HSE06 hybrid DFT run on SnGeBi2Sb2Te8, sheet (remark: doubtful: it includes the strain energy of another functional's geometry) finished: mixing energy relative to isostructural SnBiSbTe4 and GeBiSbTe4 sheets = 2.616 meV/atom